Simulation summary

DFT-r2SCAN predicts that monoclinic Co₂O(AsO₄) (C2/c) has a maximal altermagnetic spin-splitting energy of 0.33 eV, an average AM spin splitting of 0.052 eV and an energy of the lowest non-altermagnetic order relative to the lowest altermagnetic order of 47.2 meV per magnetic atom. DFT-r2SCAN predicts that monoclinic PtGaAlO₅ (P2/c) has an E_f of -1.90 eV/atom. r²SCAN+rVV10 gives the (0 1 0) facet of monoclinic Hg₃Cd₄Te₆I₂ (Cm) an ionization potential of 5.31 eV. r²SCAN+rVV10 predicts that Bi2ZrO5 (Pnma) has a magnetic moment of 0.00 Bohr magnetons per atom. DFT-r2SCAN gives hexagonal Co₆GaGe (P6̄m2) a bulk modulus K of 166 GPa. r²SCAN+U gives monoclinic CoRuO₂(BO₃) (P2₁/c) a density of 5.50 g/cm³ and a decomposition energy ΔEd (compound minus competing phases) of 43 meV atom⁻¹. DFT-r2SCAN gives tetragonal W₃Ge₂ (P4/mmm) an E_f of 0.10 eV/atom. HSEsol gives tetragonal InSn₂I₅ (I4/mcm) a computed Eg^dir of 1.90 eV, a density of 5.79 g/cm³ and a decomposition energy ΔEd (compound minus competing phases) of 12 meV atom⁻¹.